Formula & Symmetry & System & Method & Remark & Result \\
\hline
interstitial N2 molecule in a-InZnO with In:Zn = 1:5 & - & at a site beside a void where it rests at charge 0 as an N2 molecule, with N bonded to no metal, and N bonded to In at 2.57 Å, Fermi level at the conduction band minimum, against N2 gas & r²SCAN & a learned potential made the glass; not checked against measurements; without dispersion; one site in one model & formation energy in charge state 0 0.96 eV \\
HZO (HfZrO4) & P-1 & Bi_Zr defect, an ordered alloy & r2SCAN with HSE06 band edges & this method missed its lab check on levels & zero-phonon line for electron capture in charge state +1 3.42 eV; Franck-Condon shift d_FC for capture of an electron by a center of charge +1 0.96 eV; average vibrational quantum for electron capture by a centre of charge +1 76 meV; lower limit on the Huang–Rhys factor for electron capture by a center of charge +1 12.5; classical barrier for electron capture by multiphonon emission at a center of charge +1 1.59 eV; 300 K emission peak width (FWHM) for capture of a CBM electron by the +1 charge state 0.67 eV \\
bare Cu(111) versus amorphous Al2O3 with 7.2 F per nm² & - & initial uptake of HfCl4 with no inhibitor, precursor at 10 Pa & transition-state theory on optB88-vdW//r2SCAN+rVV10 (no better than guessing on published processes) & r2SCAN+rVV10 missed its lab check on sticking probabilities; first steps on ideal surfaces, not a film's selectivity; one patch of a glass that a learned potential made; the limits are for a further step that takes 1 s or no time; the slab has a lower form; this approach missed its lab check on selectivity & lower limit of log10 of the uptake rate on Cu(111) over that on fluorinated Al2O3 (150 °C) -8.0; lower limit of log10 of the uptake rate on Cu(111) over that on fluorinated Al2O3 (250 °C) -9.6; lower limit of log10 of the uptake rate on Cu(111) over that on fluorinated Al2O3 (350 °C) -10.6; upper limit of log10 of the uptake rate on Cu(111) over that on fluorinated Al2O3 (150 °C) 0.1; upper limit of log10 of the uptake rate on Cu(111) over that on fluorinated Al2O3 (250 °C) 2.8; upper limit of log10 of the uptake rate on Cu(111) over that on fluorinated Al2O3 (350 °C) 5.2 \\
gas-phase dissociation SnH2Me → SnHMe + H & - & - & ωB97M-V//ωB97X-D3(BJ) & not checked against measurements & BDE at 0 K 2.01 eV \\
gas-phase dissociative ionization e⁻ + TaF4(SMe) → TaF4 + SMe⁺ + 2 e⁻ & - & - & PBE0-D3(BJ)//ωB97X-D3(BJ) & not checked against measurements & minimum energy thermochemically required for the reaction at 0 K 12.34 eV \\
wurtzite aluminum nitride & P63mc & N_i defect, charge 0, spin 1/2, about Cs symmetry, nucleus: Al with 4 N at 1.83 to 1.88 Å, 1.83 Å from the atom with the most spin & DD-PBE0 on HSE06 geometries & - & quadrupole coupling constant C_Q(²⁷Al) 8.96 MHz; N↑ − N↓ in the atom's Voronoi cell -0.003 electrons \\
interstitial oxygen just below the ruthenium (0001) surface & - & 1.7 O atoms/nm², most stable site 2.15 to 4.3 Å deep & rev-vdW-DF2 & this method missed its lab check on pure metals & absorption energy (μ_O = E(H2O) − E(H2), gas-phase references, exothermic negative) 3.58 eV; energy relative to adsorbed O 4.23 eV \\
neutral loss of PH3 on electron ionization of gaseous Fe(CO)4(PH3) (products: Fe(CO)4⁺ + PH3 + 2 e⁻) & - & - & ωB97M-V//ωB97X-D3(BJ) & not checked against measurements; far from the other functionals; the double hybrid and the other functionals disagree; a ground state's spin is unsure & minimum energy thermochemically required for the reaction at 0 K 8.09 eV \\
pristine Cu(111) & - & reaction Ru(EtCp)2 → C14H17Ru* + H* (by C-H scission; Ru(EtCp)2 = bis(ethylcyclopentadienyl)ruthenium) at a full inhibitor layer of acetic acid (bound by AcOH → C2H3O2* + ½ H2; 6.7 per nm²), less one molecule per cell,, 1.48 nm² cell & optB88-vdW//r2SCAN+rVV10 & not checked against measurements; an unconfirmed saddle; the inhibitors move aside, over an unknown barrier & ΔE‡ relative to the separated reactants 1.08 eV; E_a from the adsorbed state 1.96 eV; change in transition-state energy on inhibition, inhibited minus uninhibited, most favourable site on each surface 0.90 eV \\
beta-gallium oxide & - & As_O defect, charge 0, spin 1/2, on the O site with 3 Ga at a mean 1.91 Å, about Cs symmetry, nucleus: Ga with 4 O at 1.84 to 1.87 Å, 3.02 Å from the atom with the most spin, mean of 2 alike & HSE & this charge is never the stable one & ⁶⁹Ga nuclear quadrupole coupling eQV_zz/h 18.8 MHz; asymmetry parameter η 0.40; N↑ − N↓ in the atom's Voronoi cell 0.014 electrons; l = 0 projected spin population in the atom's PAW sphere -0.002 electrons; atomic p spin population ρ_p (PAW sphere) -0.002 electrons; d-projected spin magnetization within the atom's PAW sphere 0.003 electrons \\
an O vacancy near the interface of amorphous SiO2 on amorphous InGaZnO4 (model 2) & - & 2.1 Å into the amorphous InGaZnO4 from interface 2 & HSE & one site in one model; a metastable level; the glass itself may hold the carrier; this method missed its lab check & defect level (+1/0) above E_V of a-InGaZnO4 2.60 eV \\
scandium adatom on a free-standing trigonal-prismatic (2H) WSe2 monolayer & - & - & HSE & - & charge state with the lowest formation energy at midgap E_F 1 e; largest stable q (signed) 2 e; lowest stable charge state 0.00 e \\